hydroxylated α-Al2O3(0001), with 15.3 bridging OH per nm², Al atom (in C2H6Al; bonded to 2 C, and to 2 O of the surface) of the adsorbed product of the step O-H* + AlMe3 → O-AlMe2* + CH4, coverage 0.73 per nm² by r²SCAN ΔSCF on r²SCAN+rVV10 geometries (remark: not checked against measurements; the product may have lower forms) => core-level Al 2p3/2 binding-energy shift (relative to Al bonded to 3 C in gaseous AlMe3) -2.07 eV, initial-state part of the Al 2p3/2 shift (relative to Al bonded to 3 C in gaseous AlMe3) -1.06 eV